{"compound": "RbMgAs", "space_group": "P4/nmm", "method": "an optimally tuned hybrid with spin-orbit coupling", "theoretical bandgap [eV]": 2.13}